Q: What does GAM give for Hg3STe2 (P3m1) (at the lattice parameters of Cd3STe2)?
A: The bulk elastic modulus is 35 GPa.

Task: estimate the HSE06 hybrid DFT result for Ga6AlSb3As4 (Imm2).
Answer: calculated electronic band gap 0.9 eV

Task: estimate the HSE06+D3(BJ) result for Sn2WTaS8 (P3m1) (at the lattice parameters of TaWV2S8).
Answer: DOS within ~0.4 eV of E_F 0.192 states/eV per atom

Task: estimate the HSE06+D3 result for C14H10Br2 (P21/c).
Answer: calculated electronic band gap 4.6 eV

Task: estimate the SOGGA11 result for SnPb2SiP4 (I-4) (remark: doubtful: it relaxed to a cell whose proportions differ from the given one's by over 8%).
Answer: formation energy 0.0 eV/atom

Task: estimate the DFT-LDA result for TaNb2ZrS8 (P-6m2).
Answer: DOS within ~0.4 eV of E_F 0.592 states/eV per atom

Q: What does optB88-vdW give for NbS2 (R-3m) (remark: doubtful: it includes the strain energy of another functional's geometry)?
A: The formation energy is -1.2 eV/atom.
In the lab, NbS2 (phase not stated) shows a formation enthalpy of -356 kJ/mol (298.15 K).

Task: estimate the PBEsol+DMFT result for PbRuO3 (Pnma) (at 6 GPa).
Answer: calculated electronic band gap 0.0 eV

Task: estimate the HSE06 hybrid DFT result for NiBaF6 (R-3m).
Answer: calculated electronic band gap 4.0 eV

Q: What does MACE-MPA-0 (machine-learned potential) give for CoNi12Ga3 (P4/mmm)?
A: The formation energy is -0.2 eV/atom.

Q: What does HLE16 give for C6H8N2O2 (P21/c) (ε_biax = +2.4% in the (001) plane)?
A: The calculated electronic band gap is 2.4 eV.

Q: What does HSE06 hybrid DFT give for SnGaF5 (C2/c)?
A: The calculated electronic band gap is 4.9 eV.